| Formula | Symmetry | System | Functional | Result |
|---|---|---|---|---|
| CrGe2F6 | P-1, #2 | neutral Cr vacancy, 36-atom cell | rVV10 | net spin magnetization integrated over the cell 10 Bohr magnetons; maximum site-projected spin moment 3.199 Bohr magnetons |
| AuInBi | P63mc, #186 | (11-20)-oriented surface, 9.0 Å film | HSE06 | DOS within ~0.2 eV of EF 0.307 states/eV per atom |